Computed values

compound & case & method & remark & energy of the molecule beside the bond before it reacts (relative to the free gas and the empty glass) [eV] \\
\hline
hydrogenated amorphous silicon carbonitride (SiCN:H) with 39% H (modelled as Si36N22C28H54) & reaction Si-H + HBr → Si-Br + H2 of one molecule with one Si-H bond, at one 1.49 Å bond picked for a low product, with the attacked Si bonded to 1 H and 3 N, and the leaving H to 1 Si & r2SCAN+rVV10 & not checked against measurements; the glass is a bond-switching model & 0.23 \\
porous carbon-doped oxide (SiCOH) with a methyl-to-silicon ratio of 2:3 (Si$_{27}$C$_{18}$O$_{45}$H$_{54}$ supercell) & reaction Si-CH3 + HCl → Si-Cl + CH4 of one molecule with one Si-CH3 bond, at one 1.83 Å bond picked as typical, with the attacked Si bonded to 3 O and 1 C, and the leaving C to 3 H and 1 Si at angles of 110°, 111° and 111° to the bond & r2SCAN+rVV10 & not checked against measurements; the glass is a bond-switching model & -0.40 \\
glassy phosphosilicate network of composition Si$_{32}$P$_4$O$_{74}$ with 0.125 P atoms per Si & reaction P-O + NH3 → P-NH2 + H-O of one molecule with one P-O bond, at one 1.58 Å bond picked for a low product, with the attacked P bonded to 4 O, and the leaving O to 1 P and 1 Si at an angle of 147° to the bond & r2SCAN+rVV10 & not checked against measurements; the glass is a bond-switching model; other bonds change too & -0.52 \\